DFT results

According to r2SCAN+rVV10, the reaction CCTBA → CO* + C11H10Co2O5* (dissociative adsorption) on Ta(110) surface, no adsorbates or surface termination groups (cell cross-section 1.23 nm² parallel to the surface) has a Bader charge of the reacting Ta atom at the transition state of 0.75 e, a Bader charge of the reacting Co atom at the transition state of 0.39 e and a Bader charge of the reacting C atom at the transition state of -0.78 e.